DFT results

[PBEsol on HSE06 geometries] monoclinic HfO2 (space group P21/c), N on O's site next to interstitial Cu, charge -1, spin 1/2, on the O site with 4 Hf at a mean 2.20 Å, about C1 symmetry (remark: this charge is never the stable one): total spin population on the Cu atoms = 0.25 electrons, total spin population on the Hf atoms = 0.38 electrons, total spin population on the N atoms = 0.01 electrons, total spin population on the O atoms = 0.36 electrons